With transition-state theory on ωB97M-V//r²SCAN+rVV10, we obtain for the reaction Hf(NMe2)4 → HfC8H24N4(H)* (in which the surface's O-H bond parts, with what it took from the surface in brackets; Hf(NMe2)4 = tetrakis(dimethylamido)hafnium) at a full inhibitor layer of butyltrihydroxysilane (bound by Si(nBu)(OH)3 + OH* → SiC4H11O3* + H2O; 4.2 per nm²) on amorphous HfO2 surface bearing 6.7 OH groups per nm² (1.19 nm² slab cell, gas phase at 10 Pa) (remark: not checked against measurements; from a constrained structure, not a true saddle; one patch of a glass that a learned potential made; the product can fall back, so it assumes a further step that takes 1 s; the reference layer relaxed to a lower form; the top may be a constrained point on the way into the layer; with estimated vibrations) a base-10 logarithm of the per-site net rate in s⁻¹ at 150 °C, assuming no competing reactions of -7.0, a base-10 logarithm of the per-site net rate in s⁻¹ at 250 °C, assuming no competing reactions of -9.4 and a base-10 logarithm of the per-site net rate in s⁻¹ at 350 °C, assuming no competing reactions of -11.2.